Simulation summary

Q: What does r²SCAN give for Mg₂CoZnCu₂ (space group C2/m, monoclinic)?
A: The average distance between Zn and its 6 nearest neighbours is 2.434 Å and the average distance between Cu and its 6 nearest neighbours is 2.462 Å.

Task: estimate the HSE06 result for MgZnHg₂O₄ (space group P1̄, triclinic).
Answer: average distance between Zn and its 6 nearest neighbours 2.172 Å

Task: estimate the r²SCAN result for Mg₂AgZnHg₂ (space group C2/m, monoclinic).
Answer: average distance between Zn and its 6 nearest neighbours 2.702 Å and average distance between Hg and its 6 nearest neighbours 2.808 Å